Calculated properties

We ran transition-state theory on r2SCAN+rVV10 on the reaction [C6H5O]* + MoO2Cl2 → Cl* + [C6H5O]MoO2Cl at a full inhibitor layer of phenol (bound by phenol → C6H5O* + H*; 1.7 per nm²) on a-Si<sub>3</sub>N<sub>4</sub> with 4.3 NH<sub>2</sub>/nm² and 4.3 NH/nm² (1.16 nm² cell, gas at 10 Pa) (remark: not checked against measurements; its edge-sharing tetrahedra may be unusually reactive; one patch of a glass that a learned potential made; the slab has a lower form; with estimated vibrations) and found that its log10 of the frequency factor for reaction of the adsorbed molecule in s⁻¹ at 400 °C is 13.2 and its log10 of the forward rate constant from the adsorbed state (s⁻¹) at 400 °C is -2.4.

We ran transition-state theory on r2SCAN+rVV10 on the reaction [C4H9S]* + SiH2(NEt2)2 → NEt2* + [C4H9S]SiH2(NEt2) (SiH2(NEt2)2 = bis(diethylamino)silane) at a full inhibitor layer of butanethiol (bound by BuSH → C4H9S* + ½ H2; 5.9 per nm²), less one molecule per cell, on clean Mo(110) surface (1.54 nm² cell, gas at 10 Pa) (remark: not checked against measurements; from a constrained structure, not a true saddle; with estimated vibrations) and found that its log10 of the frequency factor for reaction of the adsorbed molecule in s⁻¹ at 250 °C is 11.7 and its log10 of the forward rate constant from the adsorbed state (s⁻¹) at 250 °C is -35.4.

When the reaction Mo(cht)(CO)3 → Mo(cht)(CO)2* + CO (Mo(cht)(CO)3 = tricarbonyl(cycloheptatriene)molybdenum) at a full inhibitor layer of butylphosphonic acid (bound by BuPO3H2 + OH* → PC4H10O3* + H2O; 3.4 per nm²) on amorphous SiO<sub>2</sub> surface bearing 4.1 OH groups per nm² (1.45 nm² cell, gas at 10 Pa) is calculated with transition-state theory on r2SCAN+rVV10 (remark: not checked against measurements; from a constrained structure, not a true saddle; one patch of a glass that a learned potential made; the slab has a lower form; with estimated vibrations), the log10 of the frequency factor for reaction of the adsorbed molecule in s⁻¹ at 250 °C is 12.8 and the log10 of the forward rate constant from the adsorbed state (s⁻¹) at 250 °C is -23.1.

We ran transition-state theory on r2SCAN+rVV10 on the reaction aniline → C6H6N* + H* (by C-H scission) on bare Ru(0001) (1.01 nm² cell, gas at 10 Pa) (remark: this method missed its lab check on sticking probabilities) and found that its log10 of the frequency factor for reaction of the adsorbed molecule in s⁻¹ at 250 °C is 13.1 and its log10 of the forward rate constant from the adsorbed state (s⁻¹) at 250 °C is 5.4.